Simulation summary

film of La (001) on YF3 (010) / r2SCAN+rVV10 with HSE06 band edges / electron barrier 2.22 eV
film of RuAl (110) on MgO (001) / r2SCAN+rVV10 with HSE06 band edges / electron barrier 3.31 eV
ZrAl3 (101) [I4/mmm] contact on InAs (110) [F-43m] / r2SCAN+rVV10 with HSE06 band edges (remark: this method failed a lab check: a barrier's change between two metals on one substrate) / electron barrier -0.17 eV / hole barrier 0.46 eV
Fm-3m Co2MnSi(111) on Fm-3m CdF2(111) / r2SCAN+rVV10 with HSE06 band edges (remark: this method failed a lab check: a barrier's change between two metals on one substrate) / electron barrier 0.19 eV / hole barrier 5.04 eV
interface between La4Rh3 and β-Ga2O3 (001) / r2SCAN with HSE06 band edges (remark: this method failed its lab check) / electron barrier 0.11 eV / hole barrier 4.08 eV
ML WSe2 on a Zr (10-10) electrode / r2SCAN+rVV10 with HSE06 band edges (remark: the sheet didn't stay whole; this method failed a lab check: a barrier's change between two contacts, against spectra) / electron barrier 0.793 eV / hole barrier 0.956 eV
interface between ZrIr3 and Si (111) / r2SCAN with HSE06 band edges (remark: this method failed its lab check) / electron barrier 0.49 eV / hole barrier 0.63 eV
amorphous Ga0.7Al0.3O1.5 on 4H-SiC / r2SCAN with hybrid band edges (remark: a learned potential made the glass; this method failed a lab check: barrier for electrons) / electron barrier -0.506 eV
TmAu (110) [Pm-3m] contact on GaN (11-20) [P63mc] / r2SCAN+rVV10 with HSE06 band edges (remark: this method failed a lab check: a barrier's change between two metals on one substrate; 4f levels left out) / electron barrier 1.16 eV / hole barrier 2.04 eV
interface between TiAl and SiGe (110) / r2SCAN with HSE06 band edges (remark: this method failed its lab check) / electron barrier 0.55 eV / hole barrier 0.48 eV
interface between La3In and ZnTe (110) / r2SCAN with HSE06 band edges (remark: this method failed its lab check) / electron barrier 0.73 eV / hole barrier 1.23 eV
CaTi2O4 (001) [Cmcm] contact on KNdTe2 (10-14) [R-3m] / r2SCAN+rVV10 with HSE06 band edges (remark: this method failed a lab check: a barrier's change between two metals on one substrate; 4f levels left out) / electron barrier 0.21 eV / hole barrier 1.38 eV
TaSi2 on AlN(000-1) / r2SCAN with HSE06 band edges (remark: this method failed its lab check) / electron barrier 1.64 eV / hole barrier 3.97 eV
AuZn (110) [Pm-3m] contact on AgInTe2 (110) [I-42d] / r2SCAN+rVV10 with HSE06 band edges (remark: this method failed a lab check: a barrier's change between two metals on one substrate) / electron barrier 0.17 eV / hole barrier 0.63 eV
Ta3B2 (111) [P4/mbm] contact on CsCl (110) [Pm-3m] / r2SCAN+rVV10 with HSE06 band edges (remark: this method failed a lab check: a barrier's change between two metals on one substrate) / electron barrier 0.72 eV / hole barrier 5.87 eV
interface between NiGe and AlP (001) / r2SCAN with HSE06 band edges (remark: this method failed a lab check: a barrier's change between two contacts on one III–V crystal; this method failed a lab check: a barrier's change between two nitrides or other such compounds on Si or Ge) / electron barrier 0.78 eV / hole barrier 1.48 eV
Co2MnSi (110) [Fm-3m] contact on BaTiO3 (110) [P4mm] / r2SCAN+rVV10 with HSE06 band edges (remark: this method failed a lab check: a barrier's change between two metals on one substrate) / electron barrier 0.08 eV / hole barrier 3.21 eV
film of Sn (100) on LiYF4 (101) / r2SCAN+rVV10 with HSE06 band edges / electron barrier 3.82 eV
LaPb3 (111) [Pm-3m] contact on Ge (111) [Fd-3m] / r2SCAN+rVV10 with HSE06 band edges (remark: this method failed a lab check: a barrier's change between two metals on one substrate) / electron barrier 0.54 eV / hole barrier 0.13 eV
interface between Pt2Si and Si (110), with interfacial Sr / r2SCAN with HSE06 band edges (remark: this method failed its lab check) / electron barrier 0.68 eV / hole barrier 0.44 eV
YGe3 (010) [Cmcm] contact on ZnPtF6 (11-20) [R-3] / r2SCAN+rVV10 with HSE06 band edges (remark: this method failed a lab check: a barrier's change between two metals on one substrate) / electron barrier 0.59 eV / hole barrier 3.68 eV
P-6m2 ZrTe(10-11) on C2/c Nb2O5(100) / r2SCAN+rVV10 with HSE06 band edges (remark: this method failed a lab check: a barrier's change between two metals on one substrate) / electron barrier 0.24 eV / hole barrier 3.86 eV
Ni3Al on AlGaN2(10-10) / r2SCAN with HSE06 band edges (remark: this method failed its lab check) / electron barrier 2.11 eV / hole barrier 2.07 eV
SrGa4 (101) [I4/mmm] contact on Ba2TiO4 (010) [P21/c] / r2SCAN+rVV10 with HSE06 band edges (remark: this method failed a lab check: a barrier's change between two metals on one substrate) / electron barrier 1.30 eV / hole barrier 4.46 eV
InP with an a-Hf2Y2O7 overlayer / r2SCAN with hybrid band edges (remark: a learned potential made the glass; this method failed its lab check) / electron barrier 2.709 eV / hole barrier 2.146 eV
interface between TiAl and Ga2AsSb (110) / r2SCAN with HSE06 band edges (remark: this method failed a lab check: a barrier's change between two contacts on one III–V crystal; this method failed a lab check: a barrier's change between two nitrides or other such compounds on Si or Ge) / electron barrier 0.16 eV / hole barrier 0.25 eV
Pb(111) on Y2SiO5(001) (X2 oxyorthosilicate structure) / r2SCAN+rVV10 with HSE06 band edges / electron barrier 2.88 eV
interface between ErGa2 and AlGaN2 (000-1) / r2SCAN with HSE06 band edges (remark: this method failed its lab check; 4f levels left out) / electron barrier 2.56 eV / hole barrier 1.62 eV
Na (110) [Im-3m] contact on YCrO3 (100) [Pnma] / r2SCAN+rVV10 with HSE06 band edges (remark: this method failed a lab check: a barrier's change between two metals on one substrate) / electron barrier 1.90 eV / hole barrier 2.54 eV
interface between TaRu and 6H-SiC (0001) / r2SCAN with HSE06 band edges (remark: this method failed its lab check) / electron barrier 0.95 eV / hole barrier 1.96 eV
interface between Y2In and InGaP2 (001) / r2SCAN with HSE06 band edges (remark: this method failed its lab check) / electron barrier 0.20 eV / hole barrier 1.53 eV
Hf3Si2 (110) [P4/mbm] contact on ZnGa2S4 (100) [I-4] / r2SCAN+rVV10 with HSE06 band edges (remark: this method failed a lab check: a barrier's change between two metals on one substrate) / electron barrier 1.03 eV / hole barrier 2.54 eV